First-principles data

| crystal | system | theory | remark | ε(+5/+4) relative to the valence band maximum of bixbyite In₂O₃ [eV] | ε(+4/+2) relative to the valence band maximum of bixbyite In₂O₃ [eV] |
|---|---|---|---|---|---|
| an O vacancy with added N near the interface of amorphous Al2O3 on bixbyite In2O3(001) | 7.3 Å into the bixbyite In2O3 from interface 1 | HISS | one site in one model; the defect moves or rebonds away from this site; an unsure charge correction; the same calculation in HSE06 missed its lab check | 0.97 | 1.96 |